Relaxed structures from a DFT study of the etch step (*N)2(*NH)Si(NH2) + HF(g) + MeOH(g) → (*N)2(*NH)SiF + CH3OH(g) + NH3(g) (HF replacing NH2, with MeOH as the proton's relay) on β-Si3N4(0001) with 6.0 NH2 and 6.0 NH per nm²

They can include metastable forms and reference structures, such as a clean host or a free molecule. Learned potentials proposed many of the starting structures, and made any amorphous part.

A slab (H45N69Si45), relaxed in r2SCAN+rVV10 with the first 60 atoms held:
159
Lattice="13.1581 0 0 -6.5791 11.3953 0 0 0 25" pbc="T T F"
H 10.907 0.976 6
H 6.859 1.361 6
H 1.971 1.461 6
H 4.328 4.775 6
H 0.28 5.159 6
H 8.55 5.26 6
H -2.251 8.573 6
H 6.859 8.958 6
H 1.971 9.058 6
H 4.546 1.866 6.36
H -0.657 2.727 6.36
H 9.269 3.005 6.359
H -2.033 5.664 6.36
H 5.922 6.525 6.36
H 2.689 6.803 6.359
H 4.546 9.463 6.36
H -0.657 10.323 6.36
H -3.89 10.602 6.359
N 8.772 0 7.197
Si 10.487 0.212 7.197
Si 7.731 1.379 7.197
Si 1.52 2.207 7.197
N -0.203 2.392 7.197
N 4.609 2.426 7.197
N 8.752 2.779 7.197
N 2.193 3.798 7.197
Si 3.908 4.011 7.197
Si 1.152 5.177 7.197
Si 8.099 6.006 7.197
N -1.97 6.225 7.197
N 6.376 6.191 7.197
N 2.173 6.577 7.197
N -4.386 7.597 7.197
Si -2.672 7.809 7.197
Si 7.731 8.975 7.197
Si 1.52 9.804 7.197
N -0.203 9.989 7.197
N 4.609 10.023 7.197
N -4.406 10.375 7.197
N 4.386 0 8.649
N 10.985 1.02 8.649
N 1.97 1.372 8.649
N 6.783 1.406 8.649
Si 5.059 1.591 8.649
Si -1.152 2.42 8.649
Si 9.251 3.586 8.649
N -2.193 3.799 8.649
N 4.406 4.818 8.649
N 0.203 5.205 8.649
N 8.549 5.171 8.649
Si -1.52 5.389 8.649
Si 5.427 6.218 8.649
Si 2.672 7.384 8.649
N 4.386 7.597 8.649
N -2.173 8.617 8.649
N 1.97 8.969 8.649
N 6.782 9.003 8.649
Si 5.059 9.188 8.649
Si -1.152 10.017 8.649
Si -3.908 11.183 8.649
N 8.772 0 10.131
Si 10.493 0.2 10.102
Si 7.738 1.39 10.102
Si 1.506 2.208 10.102
N -0.219 2.392 10.095
N 4.617 2.413 10.095
N 8.76 2.792 10.095
N 2.193 3.798 10.131
Si 3.914 3.999 10.102
Si 1.159 5.189 10.102
Si 8.085 6.006 10.102
N -1.962 6.212 10.094
N 6.36 6.19 10.095
N 2.181 6.591 10.095
N -4.386 7.597 10.13
Si -2.665 7.797 10.102
Si 7.738 8.987 10.102
Si 1.506 9.805 10.102
N -0.219 9.988 10.095
N 4.618 10.01 10.095
N -4.399 10.389 10.095
N 4.386 0 11.649
N 10.99 1.003 11.556
N 1.952 1.376 11.556
N 6.795 1.42 11.556
Si 5.075 1.587 11.556
Si -1.163 2.408 11.556
Si 9.246 3.602 11.556
N -2.193 3.798 11.649
N 4.411 4.801 11.556
N 0.216 5.218 11.556
N 8.531 5.175 11.556
Si -1.504 5.385 11.556
Si 5.416 6.207 11.556
Si 2.667 7.4 11.556
N 4.386 7.597 11.649
N -2.168 8.599 11.556
N 1.952 8.973 11.556
N 6.795 9.017 11.556
Si 5.075 9.184 11.556
Si -1.163 10.005 11.556
Si -3.912 11.198 11.556
N -0.157 2.42 12.938
N 4.562 2.452 12.938
N 8.753 2.725 12.938
N 6.422 6.218 12.938
N -2.018 6.25 12.938
N 2.175 6.523 12.938
N -0.157 10.017 12.938
N 4.562 10.049 12.938
N -4.404 10.322 12.938
Si 10.476 0.227 13.019
Si 7.723 1.363 13.019
Si 1.537 2.209 13.019
Si 3.897 4.025 13.019
Si 1.145 5.161 13.019
Si 8.116 6.007 13.019
Si -2.682 7.824 13.019
Si 7.724 8.96 13.019
Si 1.537 9.806 13.019
N 8.772 0 13.183
N 2.193 3.799 13.183
N -4.386 7.597 13.183
H 4.144 1.819 13.62
H 9.51 2.68 13.62
H -0.496 3.099 13.62
H -2.438 5.617 13.618
H 2.932 6.477 13.62
H 6.083 6.897 13.62
H 4.145 9.416 13.62
H -3.647 10.276 13.62
H -0.497 10.695 13.619
N 10.916 1.129 14.427
N 6.722 1.293 14.427
N 2.098 1.377 14.427
N 4.338 4.927 14.427
N 0.142 5.093 14.426
N 8.678 5.175 14.427
N -2.241 8.726 14.426
N 6.722 8.89 14.427
N 2.098 8.973 14.426
H 1.786 0.425 14.558
H 11.896 1.335 14.56
H 6.054 2.038 14.56
H 8.364 4.225 14.561
H 5.318 5.134 14.557
H -0.53 5.837 14.55
H 1.788 8.021 14.557
H -1.261 8.931 14.558
H 6.054 9.635 14.559
H 10.486 0.806 15.282
H 7.217 1.08 15.281
H 2.029 1.911 15.282
H 3.911 4.6 15.282
H 0.638 4.894 15.283
H 8.617 5.712 15.281
H -2.67 8.402 15.282
H 7.217 8.678 15.282
H 2.032 9.507 15.282

A slab (CFH50N69OSi45), relaxed in r2SCAN+rVV10 with the first 60 atoms held:
167
Lattice="13.1581 0 0 -6.5791 11.3953 0 0 0 25" pbc="T T F"
H 10.907 0.976 6
H 6.859 1.361 6
H 1.971 1.461 6
H 4.328 4.775 6
H 0.28 5.159 6
H 8.55 5.26 6
H -2.251 8.573 6
H 6.859 8.958 6
H 1.971 9.058 6
H 4.546 1.866 6.36
H -0.657 2.727 6.36
H 9.269 3.005 6.359
H -2.033 5.664 6.36
H 5.922 6.525 6.36
H 2.689 6.803 6.359
H 4.546 9.463 6.36
H -0.657 10.323 6.36
H -3.89 10.602 6.359
N 8.772 0 7.197
Si 10.487 0.212 7.197
Si 7.731 1.379 7.197
Si 1.52 2.207 7.197
N -0.203 2.392 7.197
N 4.609 2.426 7.197
N 8.752 2.779 7.197
N 2.193 3.798 7.197
Si 3.908 4.011 7.197
Si 1.152 5.177 7.197
Si 8.099 6.006 7.197
N -1.97 6.225 7.197
N 6.376 6.191 7.197
N 2.173 6.577 7.197
N -4.386 7.597 7.197
Si -2.672 7.809 7.197
Si 7.731 8.975 7.197
Si 1.52 9.804 7.197
N -0.203 9.989 7.197
N 4.609 10.023 7.197
N -4.406 10.375 7.197
N 4.386 0 8.649
N 10.985 1.02 8.649
N 1.97 1.372 8.649
N 6.783 1.406 8.649
Si 5.059 1.591 8.649
Si -1.152 2.42 8.649
Si 9.251 3.586 8.649
N -2.193 3.799 8.649
N 4.406 4.818 8.649
N 0.203 5.205 8.649
N 8.549 5.171 8.649
Si -1.52 5.389 8.649
Si 5.427 6.218 8.649
Si 2.672 7.384 8.649
N 4.386 7.597 8.649
N -2.173 8.617 8.649
N 1.97 8.969 8.649
N 6.782 9.003 8.649
Si 5.059 9.188 8.649
Si -1.152 10.017 8.649
Si -3.908 11.183 8.649
Si 10.492 0.198 10.102
Si 7.739 1.388 10.103
Si 1.507 2.207 10.108
N -0.22 2.39 10.094
N 4.618 2.416 10.095
N 8.758 2.794 10.093
N 2.192 3.799 10.121
Si 3.911 4 10.102
Si 1.161 5.188 10.101
Si 8.08 6.005 10.103
N -1.962 6.212 10.096
N 6.357 6.19 10.098
N 2.18 6.591 10.095
N 8.771 7.596 10.135
Si -2.669 7.794 10.087
Si 7.735 8.989 10.105
Si 1.509 9.803 10.103
N -0.218 9.985 10.094
N 4.619 10.007 10.097
N -4.397 10.387 10.098
N 2.193 11.392 10.124
N -2.167 8.602 11.543
Si -1.164 10.021 11.547
N 4.388 0.005 11.629
N 10.98 1 11.555
N 1.954 1.383 11.562
N 6.801 1.414 11.556
Si 5.083 1.588 11.551
Si -1.166 2.4 11.555
Si 9.246 3.602 11.553
N -2.194 3.798 11.644
N 4.406 4.797 11.558
N 0.217 5.221 11.555
N 8.531 5.179 11.561
Si -1.497 5.375 11.551
Si 5.407 6.202 11.559
Si 2.66 7.397 11.561
N 1.939 8.969 11.562
N 6.796 9.007 11.562
Si 5.072 9.182 11.562
Si -3.913 11.208 11.557
N 4.38 7.595 11.653
N -0.171 2.404 12.936
N 4.573 2.453 12.932
N 8.752 2.736 12.934
N -2.022 6.244 12.938
N 6.412 6.216 12.945
N 2.165 6.518 12.943
Si -2.722 7.791 12.941
N 4.555 10.049 12.941
N -4.379 10.304 12.925
Si 10.463 0.227 13.022
Si 7.723 1.375 13.032
Si 1.521 2.201 13.049
Si 3.893 4.015 13.023
Si 1.147 5.144 13.021
Si 8.1 5.995 13.027
Si 7.721 8.977 13.03
Si 1.527 9.806 13.026
N -0.182 10.013 12.951
N 2.196 3.787 13.152
N 8.763 7.596 13.201
N 2.178 11.393 13.165
H 9.505 2.685 13.62
H -0.522 3.056 13.634
H -2.465 5.607 13.601
H 2.922 6.471 13.626
H 6.067 6.884 13.633
H 4.139 9.423 13.631
H -0.52 10.704 13.623
H 4.461 1.828 13.722
H -3.864 10.58 13.762
H -1.037 8.701 14.287
N 10.882 1.13 14.431
N 6.769 1.353 14.448
N 4.323 4.903 14.439
N 0.154 5.047 14.425
N 8.677 5.177 14.436
N -2.046 8.573 14.438
N 6.735 8.919 14.441
N 2.066 8.978 14.441
N 1.794 1.401 14.54
H 1.798 8.008 14.532
H 1.253 0.551 14.636
H 11.852 1.338 14.614
H 8.391 4.215 14.559
H 5.298 5.105 14.603
H -0.519 5.767 14.628
H 6.041 9.644 14.558
H 6.212 2.145 14.72
H -2.385 9.602 14.747
H 2.722 1.182 14.882
H 7.043 0.785 15.238
H -2.193 7.952 15.229
F -2.608 10.86 15.173
H 10.393 0.853 15.27
H 3.852 4.606 15.282
H 0.589 4.669 15.253
H 8.559 5.702 15.293
H 7.233 8.742 15.302
H 1.849 9.493 15.287
H -1.171 10.79 15.948
O -0.296 10.596 16.365
H -0.358 8.574 16.887
C -0.475 9.578 17.325
H -1.46 9.636 17.8
H 0.285 9.687 18.101

A slab (H45N69Si45), relaxed in r2SCAN+rVV10 with the first 60 atoms held:
159
Lattice="13.1581 0 0 -6.5791 11.3953 0 0 0 25" pbc="T T F"
H 10.907 0.976 6
H 6.859 1.361 6
H 1.971 1.461 6
H 4.328 4.775 6
H 0.28 5.159 6
H 8.55 5.26 6
H -2.251 8.573 6
H 6.859 8.958 6
H 1.971 9.058 6
H 4.546 1.866 6.36
H -0.657 2.727 6.36
H 9.269 3.005 6.359
H -2.033 5.664 6.36
H 5.922 6.525 6.36
H 2.689 6.803 6.359
H 4.546 9.463 6.36
H -0.657 10.323 6.36
H -3.89 10.602 6.359
N 8.772 0 7.197
Si 10.487 0.212 7.197
Si 7.731 1.379 7.197
Si 1.52 2.207 7.197
N -0.203 2.392 7.197
N 4.609 2.426 7.197
N 8.752 2.779 7.197
N 2.193 3.798 7.197
Si 3.908 4.011 7.197
Si 1.152 5.177 7.197
Si 8.099 6.006 7.197
N -1.97 6.225 7.197
N 6.376 6.191 7.197
N 2.173 6.577 7.197
N -4.386 7.597 7.197
Si -2.672 7.809 7.197
Si 7.731 8.975 7.197
Si 1.52 9.804 7.197
N -0.203 9.989 7.197
N 4.609 10.023 7.197
N -4.406 10.375 7.197
N 4.386 0 8.649
N 10.985 1.02 8.649
N 1.97 1.372 8.649
N 6.783 1.406 8.649
Si 5.059 1.591 8.649
Si -1.152 2.42 8.649
Si 9.251 3.586 8.649
N -2.193 3.799 8.649
N 4.406 4.818 8.649
N 0.203 5.205 8.649
N 8.549 5.171 8.649
Si -1.52 5.389 8.649
Si 5.427 6.218 8.649
Si 2.672 7.384 8.649
N 4.386 7.597 8.649
N -2.173 8.617 8.649
N 1.97 8.969 8.649
N 6.782 9.003 8.649
Si 5.059 9.188 8.649
Si -1.152 10.017 8.649
Si -3.908 11.183 8.649
N 8.772 0 10.131
Si 10.493 0.2 10.102
Si 7.738 1.39 10.102
Si 1.506 2.208 10.102
N -0.219 2.392 10.095
N 4.617 2.413 10.095
N 8.76 2.792 10.095
N 2.193 3.798 10.131
Si 3.914 3.999 10.102
Si 1.159 5.189 10.102
Si 8.085 6.006 10.102
N -1.962 6.211 10.095
N 6.36 6.19 10.095
N 2.181 6.591 10.095
N -4.386 7.597 10.131
Si -2.665 7.797 10.102
Si 7.738 8.987 10.102
Si 1.506 9.805 10.102
N -0.219 9.988 10.095
N 4.617 10.01 10.095
N -4.398 10.389 10.095
N 4.386 0 11.649
N 10.99 1.003 11.556
N 1.952 1.377 11.556
N 6.795 1.419 11.556
Si 5.075 1.587 11.556
Si -1.163 2.408 11.556
Si 9.246 3.602 11.556
N -2.193 3.798 11.649
N 4.411 4.801 11.556
N 0.216 5.218 11.556
N 8.532 5.175 11.556
Si -1.504 5.385 11.556
Si 5.416 6.207 11.556
Si 2.667 7.4 11.556
N 4.386 7.597 11.649
N -2.168 8.599 11.556
N 1.952 8.973 11.556
N 6.795 9.016 11.556
Si 5.075 9.184 11.556
Si -1.163 10.005 11.556
Si -3.912 11.199 11.556
N -0.157 2.419 12.938
N 4.563 2.453 12.938
N 8.753 2.725 12.938
N 6.422 6.218 12.938
N -2.017 6.251 12.938
N 2.174 6.523 12.938
N -0.157 10.017 12.938
N 4.562 10.049 12.938
N -4.406 10.322 12.938
Si 10.477 0.227 13.019
Si 7.723 1.363 13.019
Si 1.538 2.209 13.019
Si 3.898 4.026 13.019
Si 1.144 5.161 13.019
Si 8.116 6.007 13.019
Si -2.682 7.824 13.019
Si 7.723 8.96 13.019
Si 1.537 9.806 13.019
N 8.772 0 13.184
N 2.193 3.799 13.184
N -4.386 7.597 13.183
H 4.149 1.819 13.62
H 9.51 2.68 13.62
H -0.498 3.094 13.621
H -2.436 5.618 13.619
H 2.931 6.479 13.62
H 6.082 6.896 13.62
H 4.146 9.416 13.62
H -3.65 10.279 13.621
H -0.496 10.695 13.619
N 10.917 1.129 14.427
N 6.722 1.292 14.426
N 2.1 1.378 14.427
N 4.337 4.927 14.427
N 0.143 5.092 14.427
N 8.678 5.175 14.426
N -2.242 8.726 14.427
N 6.723 8.889 14.427
N 2.099 8.973 14.427
H 1.785 0.429 14.569
H 11.897 1.332 14.561
H 6.056 2.04 14.561
H 8.367 4.224 14.56
H 5.316 5.132 14.564
H -0.525 5.838 14.559
H 1.786 8.022 14.56
H -1.262 8.932 14.559
H 6.056 9.635 14.563
H 10.484 0.808 15.281
H 7.217 1.079 15.281
H 2.049 1.917 15.28
H 3.9 4.61 15.281
H 0.638 4.88 15.282
H 8.616 5.71 15.281
H -2.671 8.401 15.282
H 7.217 8.672 15.281
H 2.035 9.508 15.281
